Relaxed structures from a DFT study of C on Se's site beside a vacancy of Se across the layer in free-standing monolayer 2H-MoSe2

They can include metastable forms and reference structures, such as a clean host or a free molecule. Learned potentials proposed many of the starting structures, and made any amorphous part.

A slab (CMo36Se70, charge +2), relaxed in rev-vdW-DF2:
107
Lattice="19.8217 0 0 -9.9108 17.1661 0 0 0 19" pbc="T T F"
Se 6.585 1.92 7.83
Se 9.911 1.914 7.83
Se 13.237 1.92 7.83
Se -1.634 4.769 7.805
Se 1.635 4.769 7.805
Se 4.946 4.774 7.834
Se 8.257 4.765 7.827
Se 11.564 4.765 7.827
Se 14.875 4.774 7.834
Se -3.306 7.633 7.829
Se 0 7.621 7.844
Se 3.307 7.633 7.829
Se 6.608 7.621 7.824
Se 9.911 7.616 7.819
Se 13.213 7.621 7.823
Se -4.954 10.486 7.82
Se -1.652 10.494 7.827
Se 1.652 10.494 7.827
Se 4.954 10.486 7.82
Se 8.255 10.469 7.811
Se 11.566 10.469 7.811
Se -6.603 13.332 7.803
Se 6.603 13.332 7.803
Se 9.911 13.315 7.802
Se -3.309 13.359 7.823
Se 0 13.362 7.828
Se 3.309 13.359 7.823
Se -8.26 16.199 7.768
Se -4.978 16.229 7.828
Se -1.661 16.226 7.831
Se 1.661 16.226 7.831
Se 4.978 16.229 7.828
Se 8.26 16.199 7.768
Se 3.203 1.948 7.863
Se 16.619 1.948 7.863
Mo 9.911 17.086 9.426
Mo 3.248 0.005 9.493
Mo 6.586 0.015 9.501
Mo 9.911 0.009 9.503
Mo 13.235 0.015 9.501
Mo 16.574 0.005 9.493
Mo 4.924 2.863 9.507
Mo 8.251 2.864 9.505
Mo 11.571 2.864 9.504
Mo 14.897 2.863 9.507
Mo -1.563 2.978 9.536
Mo 1.563 2.978 9.536
Mo -3.298 5.728 9.509
Mo 0 5.683 9.516
Mo 3.298 5.728 9.509
Mo 6.605 5.718 9.504
Mo 9.911 5.718 9.501
Mo 13.216 5.718 9.503
Mo -1.658 8.586 9.505
Mo 1.658 8.586 9.505
Mo 4.961 8.581 9.499
Mo 8.262 8.572 9.495
Mo 11.56 8.572 9.495
Mo 14.861 8.581 9.499
Mo -3.31 11.448 9.497
Mo 0 11.45 9.501
Mo 3.31 11.449 9.497
Mo 6.613 11.438 9.489
Mo 9.911 11.421 9.482
Mo 13.209 11.438 9.489
Mo -4.976 14.308 9.49
Mo -1.659 14.315 9.499
Mo 1.659 14.315 9.499
Mo 4.976 14.308 9.49
Mo 8.26 14.29 9.466
Mo 11.562 14.29 9.466
C 0 1.807 9.809
Se 9.911 13.333 11.14
Se 3.215 1.929 11.154
Se 6.589 1.917 11.179
Se 9.911 1.911 11.178
Se 13.233 1.917 11.179
Se 16.607 1.93 11.155
Se -1.646 4.779 11.231
Se 1.646 4.779 11.232
Se 4.953 4.773 11.18
Se 8.26 4.767 11.18
Se 11.562 4.767 11.18
Se 14.869 4.773 11.179
Se -3.312 7.643 11.179
Se 0 7.631 11.173
Se 3.312 7.643 11.179
Se 6.612 7.628 11.176
Se 9.911 7.623 11.176
Se 13.21 7.628 11.176
Se -4.962 10.494 11.17
Se -1.655 10.501 11.174
Se 1.656 10.501 11.175
Se 4.962 10.494 11.17
Se 8.261 10.48 11.166
Se 11.561 10.48 11.166
Se -6.624 13.347 11.163
Se 6.624 13.347 11.163
Se -3.318 13.361 11.168
Se 0 13.362 11.172
Se 3.318 13.361 11.168
Se -8.314 16.214 11.163
Se -4.989 16.219 11.161
Se -1.663 16.224 11.172
Se 1.663 16.224 11.172
Se 4.989 16.22 11.161
Se 8.315 16.214 11.163

A slab (CMo36Se70, charge +1, net moment 1 μB), relaxed in rev-vdW-DF2:
107
Lattice="19.8217 0 0 -9.9108 17.1661 0 0 0 19" pbc="T T F"
Se 3.239 1.919 7.836
Se 6.595 1.91 7.833
Se 9.911 1.907 7.837
Se 13.227 1.909 7.833
Se 16.582 1.918 7.836
Se -1.634 4.749 7.809
Se 1.634 4.75 7.808
Se 4.95 4.767 7.831
Se 8.258 4.764 7.829
Se 11.564 4.764 7.829
Se 14.872 4.766 7.831
Se -3.302 7.631 7.825
Se 0 7.616 7.838
Se 3.303 7.631 7.825
Se 6.607 7.627 7.827
Se 9.911 7.624 7.827
Se 13.215 7.627 7.827
Se -4.955 10.491 7.831
Se -1.652 10.493 7.835
Se 1.652 10.493 7.835
Se 4.955 10.491 7.832
Se 8.257 10.485 7.826
Se 11.565 10.485 7.826
Se 9.911 13.342 7.825
Se -6.61 13.351 7.826
Se -3.309 13.359 7.838
Se 0 13.358 7.841
Se 3.308 13.359 7.838
Se 6.609 13.35 7.826
Se -8.275 16.232 7.812
Se -4.977 16.225 7.843
Se -1.659 16.219 7.841
Se 1.659 16.219 7.841
Se 4.977 16.225 7.843
Se 8.273 16.231 7.812
Mo 3.261 0.012 9.512
Mo 6.593 0.011 9.511
Mo 9.911 0.004 9.512
Mo 13.229 0.01 9.511
Mo 16.561 0.011 9.512
Mo -1.604 2.891 9.504
Mo 1.604 2.893 9.504
Mo 4.931 2.853 9.5
Mo 8.252 2.861 9.507
Mo 11.57 2.861 9.507
Mo 14.89 2.852 9.5
Mo -3.291 5.721 9.494
Mo 0.001 5.683 9.504
Mo 3.292 5.721 9.494
Mo 6.605 5.72 9.5
Mo 9.911 5.719 9.502
Mo 13.217 5.72 9.5
Mo -4.955 8.579 9.502
Mo -1.655 8.579 9.504
Mo 1.655 8.579 9.504
Mo 4.955 8.579 9.502
Mo 8.26 8.579 9.501
Mo 11.562 8.579 9.5
Mo -3.307 11.447 9.507
Mo 0 11.445 9.509
Mo 3.307 11.447 9.507
Mo 6.611 11.445 9.503
Mo 9.911 11.437 9.498
Mo 13.211 11.446 9.503
Mo -8.264 14.311 9.492
Mo -4.971 14.31 9.508
Mo -1.656 14.311 9.512
Mo 1.656 14.311 9.512
Mo 4.97 14.309 9.508
Mo 8.263 14.311 9.492
Mo 9.909 17.159 9.486
C 0.001 1.861 10.015
Se 3.232 1.931 11.174
Se 6.59 1.917 11.181
Se 9.911 1.912 11.181
Se 13.231 1.917 11.181
Se 16.59 1.93 11.174
Se -1.644 4.734 11.191
Se 1.644 4.734 11.192
Se 4.946 4.768 11.166
Se 8.257 4.769 11.177
Se 11.565 4.769 11.177
Se 14.876 4.768 11.165
Se -3.304 7.625 11.175
Se 0 7.614 11.169
Se 3.304 7.625 11.175
Se 6.608 7.627 11.175
Se 9.911 7.626 11.175
Se 13.215 7.626 11.175
Se -4.959 10.489 11.176
Se -1.654 10.489 11.179
Se 1.654 10.489 11.179
Se 4.959 10.489 11.176
Se 8.26 10.486 11.175
Se 11.562 10.486 11.174
Se 9.911 13.347 11.163
Se -6.622 13.355 11.178
Se -3.313 13.356 11.181
Se 0 13.354 11.183
Se 3.313 13.356 11.181
Se 6.622 13.354 11.178
Se -8.309 16.236 11.189
Se -4.979 16.221 11.177
Se -1.66 16.221 11.183
Se 1.659 16.221 11.183
Se 4.979 16.221 11.177
Se 8.308 16.235 11.189

A slab (CMo36Se70), relaxed in rev-vdW-DF2:
107
Lattice="19.8217 0 0 -9.9108 17.1661 0 0 0 19" pbc="T T F"
Se 3.262 1.908 7.82
Se 6.601 1.906 7.83
Se 9.91 1.906 7.839
Se 13.221 1.906 7.827
Se 16.56 1.908 7.816
Se -1.63 4.732 7.817
Se 1.631 4.732 7.82
Se 4.951 4.765 7.833
Se 8.257 4.766 7.832
Se 11.563 4.766 7.83
Se 14.87 4.766 7.829
Se -3.298 7.625 7.829
Se 0 7.606 7.844
Se 3.299 7.624 7.83
Se 6.604 7.629 7.832
Se 9.91 7.629 7.834
Se 13.217 7.63 7.831
Se -4.954 10.491 7.839
Se -1.651 10.485 7.842
Se 1.65 10.485 7.842
Se 4.954 10.49 7.839
Se 8.257 10.492 7.831
Se 11.564 10.493 7.831
Se -6.608 13.358 7.829
Se -3.307 13.355 7.842
Se 0 13.351 7.845
Se 3.307 13.354 7.841
Se 6.609 13.358 7.828
Se 9.911 13.357 7.831
Se -8.279 16.249 7.819
Se -4.975 16.224 7.845
Se -1.657 16.214 7.842
Se 1.656 16.214 7.841
Se 4.975 16.224 7.841
Se 8.28 16.249 7.818
Mo 0 0.042 9.488
Mo 3.268 0.021 9.51
Mo 6.598 0.007 9.51
Mo 9.911 0 9.511
Mo 13.224 0.007 9.507
Mo 16.553 0.021 9.507
Mo -1.614 2.838 9.486
Mo 1.615 2.839 9.49
Mo 4.94 2.85 9.495
Mo 8.251 2.86 9.507
Mo 11.571 2.861 9.505
Mo 14.883 2.851 9.491
Mo -3.287 5.713 9.492
Mo -0.001 5.681 9.509
Mo 3.286 5.714 9.495
Mo 6.606 5.721 9.503
Mo 9.911 5.719 9.504
Mo 13.216 5.721 9.5
Mo -4.95 8.576 9.506
Mo -1.653 8.571 9.509
Mo 1.653 8.571 9.51
Mo 4.95 8.576 9.507
Mo 8.256 8.585 9.504
Mo 11.565 8.585 9.504
Mo -3.304 11.444 9.512
Mo 0 11.439 9.515
Mo 3.304 11.444 9.511
Mo 9.911 11.446 9.501
Mo -6.611 11.452 9.506
Mo 6.61 11.452 9.506
Mo -8.257 14.325 9.493
Mo -4.966 14.309 9.51
Mo -1.656 14.307 9.515
Mo 1.656 14.307 9.514
Mo 4.966 14.31 9.508
Mo 8.257 14.325 9.492
C 0 1.906 10.114
Se 3.24 1.93 11.181
Se 6.591 1.913 11.181
Se 9.912 1.911 11.178
Se 13.232 1.914 11.178
Se 16.582 1.931 11.176
Se -1.641 4.7 11.177
Se 1.639 4.701 11.18
Se 4.945 4.762 11.162
Se 8.256 4.769 11.178
Se 11.567 4.768 11.176
Se 14.877 4.762 11.159
Se -3.301 7.61 11.179
Se 0 7.604 11.175
Se 3.3 7.612 11.181
Se 6.606 7.627 11.177
Se 9.911 7.63 11.174
Se 13.216 7.626 11.176
Se -4.959 10.488 11.177
Se -1.653 10.481 11.183
Se 1.653 10.482 11.183
Se 4.959 10.489 11.178
Se 8.261 10.494 11.176
Se 11.561 10.494 11.176
Se -6.621 13.363 11.18
Se -3.312 13.354 11.183
Se 0 13.351 11.184
Se 3.312 13.355 11.182
Se 6.621 13.364 11.179
Se 9.91 13.365 11.16
Se -4.977 16.225 11.175
Se -1.658 16.218 11.183
Se 1.659 16.218 11.182
Se 4.977 16.225 11.172
Se -8.311 16.255 11.18
Se 8.31 16.256 11.178

A slab (CMo36Se70, charge -1, net moment 1 μB), relaxed in rev-vdW-DF2:
107
Lattice="19.8217 0 0 -9.9108 17.1661 0 0 0 19" pbc="T T F"
Se 3.279 1.897 7.802
Se 6.605 1.902 7.823
Se 9.911 1.903 7.833
Se 13.216 1.902 7.825
Se 16.544 1.901 7.806
Se -1.64 4.706 7.822
Se 1.637 4.704 7.821
Se 4.946 4.758 7.832
Se 8.257 4.764 7.826
Se 11.565 4.764 7.827
Se 14.875 4.758 7.834
Se -3.297 7.617 7.821
Se 0 7.602 7.83
Se 3.297 7.616 7.82
Se 6.603 7.627 7.823
Se 9.911 7.63 7.825
Se 13.219 7.627 7.823
Se -4.954 10.492 7.826
Se -1.65 10.483 7.826
Se 1.65 10.483 7.826
Se 4.954 10.492 7.826
Se 8.257 10.497 7.817
Se 11.565 10.497 7.818
Se 0 13.35 7.832
Se -6.607 13.367 7.814
Se -3.303 13.353 7.828
Se 3.304 13.354 7.827
Se 6.608 13.368 7.815
Se 9.911 13.372 7.813
Se -4.965 16.222 7.834
Se -1.653 16.211 7.832
Se 1.654 16.211 7.832
Se 4.966 16.223 7.834
Se -8.272 16.271 7.803
Se 8.277 16.273 7.806
Mo 3.288 0.02 9.5
Mo 6.607 0.002 9.503
Mo 13.215 0.002 9.503
Mo 16.535 0.022 9.501
Mo 0.005 0.09 9.462
Mo 1.665 2.82 9.509
Mo 4.952 2.841 9.492
Mo 14.869 2.842 9.495
Mo 18.151 2.829 9.516
Mo 8.254 2.857 9.5
Mo 11.567 2.857 9.501
Mo -3.286 5.713 9.495
Mo -0.001 5.683 9.496
Mo 3.285 5.711 9.492
Mo 6.606 5.72 9.495
Mo 9.91 5.72 9.496
Mo 13.215 5.72 9.496
Mo -4.95 8.579 9.495
Mo -1.653 8.573 9.496
Mo 1.652 8.572 9.495
Mo 4.949 8.578 9.494
Mo 8.256 8.589 9.491
Mo 11.565 8.589 9.492
Mo -3.301 11.444 9.497
Mo 0 11.438 9.499
Mo 3.302 11.444 9.497
Mo -6.61 11.458 9.49
Mo 6.61 11.458 9.49
Mo 9.911 11.455 9.484
Mo -8.257 14.336 9.474
Mo -4.959 14.309 9.496
Mo -1.653 14.304 9.503
Mo 1.654 14.304 9.503
Mo 4.96 14.309 9.496
Mo 8.259 14.337 9.475
Mo 0 17.161 9.504
C -0.003 1.945 10.104
Se 9.911 13.378 11.14
Se 3.272 1.917 11.193
Se 6.601 1.906 11.175
Se 9.91 1.906 11.171
Se 13.219 1.906 11.177
Se 16.546 1.915 11.198
Se -1.632 4.724 11.187
Se 1.631 4.718 11.182
Se 4.944 4.76 11.156
Se 8.256 4.768 11.168
Se 11.565 4.768 11.169
Se 14.876 4.761 11.158
Se -3.299 7.616 11.17
Se 0 7.602 11.16
Se 3.298 7.614 11.168
Se 6.604 7.63 11.164
Se 9.91 7.635 11.161
Se 13.216 7.631 11.165
Se -4.959 10.493 11.162
Se -1.652 10.481 11.168
Se 1.653 10.48 11.168
Se 4.959 10.493 11.161
Se 8.262 10.502 11.159
Se 11.56 10.502 11.159
Se 0 13.346 11.172
Se -6.624 13.372 11.162
Se -3.309 13.351 11.17
Se 3.31 13.351 11.17
Se 6.625 13.373 11.162
Se -4.969 16.218 11.167
Se -1.655 16.211 11.175
Se 1.655 16.21 11.176
Se 4.97 16.218 11.167
Se -8.314 16.271 11.154
Se 8.315 16.273 11.153

A slab (CMo36Se70, charge -2, net moment 2 μB), relaxed in rev-vdW-DF2:
107
Lattice="19.8217 0 0 -9.9108 17.1661 0 0 0 19" pbc="T T F"
Se 3.249 1.907 7.812
Se 6.595 1.9 7.817
Se 9.911 1.903 7.823
Se 13.227 1.9 7.817
Se 16.572 1.907 7.811
Se -1.624 4.722 7.812
Se 1.624 4.722 7.812
Se 4.934 4.756 7.831
Se 8.253 4.763 7.819
Se 11.569 4.763 7.819
Se 14.888 4.756 7.831
Se -3.291 7.622 7.817
Se 0 7.613 7.83
Se 3.291 7.623 7.817
Se 6.599 7.627 7.819
Se 9.911 7.629 7.821
Se 13.223 7.627 7.819
Se -4.952 10.492 7.823
Se -1.649 10.489 7.821
Se 1.649 10.489 7.821
Se 4.952 10.493 7.823
Se 8.257 10.499 7.82
Se 11.564 10.499 7.819
Se -6.607 13.365 7.817
Se -3.304 13.354 7.821
Se 0 13.351 7.824
Se 3.304 13.354 7.821
Se 6.607 13.365 7.817
Se 9.911 13.376 7.831
Se -4.97 16.221 7.83
Se -1.654 16.211 7.821
Se 1.655 16.211 7.821
Se 4.97 16.221 7.83
Se -8.285 16.26 7.812
Se 8.285 16.26 7.812
Mo 0 0.012 9.515
Mo 3.287 0.01 9.499
Mo 16.535 0.01 9.499
Mo 4.942 2.84 9.489
Mo 14.88 2.84 9.49
Mo -1.641 2.855 9.514
Mo 1.641 2.855 9.514
Mo 8.251 2.854 9.49
Mo 11.571 2.854 9.49
Mo -3.279 5.721 9.49
Mo 0 5.703 9.499
Mo 3.279 5.721 9.49
Mo 6.6 5.718 9.489
Mo 9.911 5.716 9.488
Mo 13.221 5.718 9.489
Mo -4.946 8.579 9.49
Mo -1.65 8.584 9.494
Mo 1.651 8.584 9.494
Mo 4.946 8.579 9.49
Mo 8.254 8.586 9.488
Mo 11.568 8.586 9.488
Mo -3.298 11.447 9.492
Mo 0 11.444 9.494
Mo 3.298 11.447 9.493
Mo -6.605 11.454 9.49
Mo 6.605 11.454 9.49
Mo 9.911 11.452 9.489
Mo -8.248 14.327 9.489
Mo -4.954 14.306 9.494
Mo -1.652 14.305 9.494
Mo 1.652 14.305 9.494
Mo 4.954 14.306 9.495
Mo 8.247 14.327 9.49
Mo -3.303 17.164 9.494
Mo 0 17.16 9.492
Mo 3.303 17.164 9.494
C 0 1.908 10.081
Se 4.938 4.758 11.15
Se 3.263 1.906 11.188
Se 6.595 1.905 11.166
Se 9.911 1.906 11.158
Se 13.227 1.905 11.166
Se 16.558 1.906 11.189
Se -1.63 4.734 11.188
Se 1.63 4.735 11.189
Se 8.253 4.764 11.158
Se 11.568 4.765 11.158
Se 14.884 4.758 11.15
Se -3.295 7.62 11.167
Se 0 7.616 11.162
Se 3.295 7.62 11.167
Se 6.601 7.626 11.158
Se 9.911 7.629 11.154
Se 13.221 7.627 11.158
Se -4.954 10.491 11.159
Se -1.651 10.489 11.165
Se 1.651 10.489 11.165
Se 4.954 10.491 11.159
Se 8.259 10.497 11.158
Se 11.563 10.497 11.158
Se -6.611 13.364 11.166
Se -3.304 13.353 11.165
Se 0 13.351 11.164
Se 3.304 13.353 11.166
Se 6.611 13.363 11.167
Se 9.911 13.372 11.15
Se -8.278 16.248 11.189
Se -4.967 16.219 11.162
Se -1.654 16.212 11.165
Se 1.653 16.212 11.166
Se 4.967 16.219 11.162
Se 8.278 16.248 11.189
